Computed values

Within DFT (PBEsol), Al substituting for Si in Mg2SnSiO6 [R3] (1 in 4) (remark: doubtful: the moment doesn't fit the electron count, so bands are partly filled on this k-mesh) is found to have a calculated largest spacing between adjacent energy levels near the Fermi level of 3.644 eV and a calculated ε(lowest unoccupied) − ε(highest occupied) of 0.000 eV.
Sb2Ti [I4/mcm, tetragonal] was studied in DFT (PBEsol) (remark: doubtful: the average over energy may be far from the value at the Fermi level itself, and can even change the other way), where its D(E) averaged from about 0.4 eV below to about 0.4 eV above EF equals 0.438 states/eV per atom.